First-principles data

The (H_i + N_O) complex in alpha-quartz silicon dioxide (charge 0, C1 symmetry, local vibrational mode: the 3rd highest of 3, an asymmetric Si-N-Si stretch, in a phonon gap) was studied in r²SCAN (remark: its lab check passed, but had no case like this), where its harmonic ¹⁴N → ¹⁵N isotope shift for the defect N atom equals -15.1 cm^-1.

Within r²SCAN, the (N_Si + Au_Si) complex in diamond cubic elemental silicon (charge +1, Cs symmetry, local vibrational mode: the 2nd highest of 2) is found to have a harmonic ¹⁴N → ¹⁵N isotope shift for the defect N atom of -16.8 cm^-1 and a change in harmonic wavenumber when one silicon-28 atom 1.86 Å from the defect's nitrogen is replaced by silicon-30 of -2.3 cm^-1.

Sc on Si's site next to interstitial C in 4H-SiC [P63mc] (4H polytype, charge +1, Cs symmetry, local vibrational mode: the only one, mainly a stretch of C-C) was studied in r²SCAN, where its change in harmonic wavenumber when the defect's carbon-12 atom is replaced by carbon-13 equals -33.5 cm^-1 and its ¹²C→¹³C isotope shift of the harmonic frequency for one C atom 1.26 Å from the defect's C equals -34.7 cm^-1.

Within r²SCAN, the (Li_i + Li_Ga) complex in hexagonal gallium(III) nitride (charge -1, Cs symmetry, local vibrational mode: the 9th highest of 9 found about its light atoms, in a phonon gap) (remark: its lab check passed, but had no case like this; further local modes may be missing) is found to have an isotope shift of the harmonic wavenumber (⁶Li in place of ⁷Li at both of the defect's Li) of 9.1 cm-1.

C on O's site next to Ti on Hf's site in monoclinic HfO2 [P21/c] (charge +4, at a 3-fold site of O, C1 symmetry, local vibrational mode: the highest of 3, mainly a stretch of O-C) was studied in r²SCAN (remark: its lab check passed, but had no case like this), where its change in harmonic wavenumber when the defect's carbon-12 atom is replaced by carbon-13 equals -32.1 cm^-1 and its Δω_harm (¹⁶O → ¹⁸O at an O site 1.29 Å from the defect C) equals -26.4 cm^-1.

Within r²SCAN, the (V_O + C_Al) complex in α-aluminium oxide (charge +3, C1 symmetry, local vibrational mode: the highest of 3) (remark: its lab check passed, but had no case like this) is found to have a change in harmonic wavenumber when the defect's carbon-12 atom is replaced by carbon-13 of -42.9 cm^-1 and a Δω_harm (¹⁶O → ¹⁸O at an O site 1.29 Å from the defect C) of -11.8 cm^-1.

The (H_i + P_Si) complex in beta-trisilicon tetranitride (charge -2, C1 symmetry, local vibrational mode: the 2nd highest of 2, a bend or wag of H across its bond to N) was studied in r²SCAN, where its harmonic ¹⁴N → ¹⁵N isotope shift for an N atom 1.02 Å from the defect H atom equals -11.5 cm^-1.

Within r²SCAN, the (O_i + Ga_In) complex in bixbyite indium sesquioxide [Ia-3] (charge +2, C1 symmetry, local vibrational mode: the 2nd highest of 2, an asymmetric O-O-O stretch) (remark: its lab check passed, but had no case like this) is found to have a harmonic wavenumber shift Δν on substituting ¹⁸O for ¹⁶O at the defect's oxygen site of -15.1 cm^-1.

Sc on Hf's site next to interstitial H in HfZrO4 [Pc] (polar orthorhombic phase, Hf and Zr in alternate (001) planes, charge -2, C1 symmetry, local vibrational mode: the highest of 3) was studied in r²SCAN, where its change in harmonic wavenumber upon deuteration at the defect's H site equals -440.8 cm^-1 and its harmonic H/D frequency ratio with the defect's H replaced by D equals 1.399.